| Compound | Functional | Distance to the nearest S atom (at the easiest hop's saddle) [Å] | Height above the clean surface's outermost atom (at the easiest hop's saddle) [Å] | Bader charge (at the easiest hop's saddle) [e] | Magnitude of its Hirshfeld spin moment (at the easiest hop's saddle) [μB] |
|---|---|---|---|---|---|
| adsorbed Re monomer on ML 1T-HfS2 | r2SCAN+rVV10 | 2.31 | 0.11 | 0.26 | 0.69 |